a test of r²SCAN's magnetic order (no splitting calculated) predicts that tetragonal Cu₂SiO₄ [I4̄2m, No. 121] has a mean altermagnetic spin-splitting energy calculated with the HSE06 hybrid functional of 0.000 eV.
r²SCAN+U gives monoclinic BiWO₄ [P2/c, No. 13] a total magnetic moment per atom of 0.00 μB/atom.
HSE06 gives GaF [P4/nmm] (no spin) a theoretical band gap E_g of 1.37 eV.
r2SCAN gives cubic Na₂MnCoH₆ [Fm3̄m, No. 225] a total magnetic moment per atom of 0.60 μB/atom.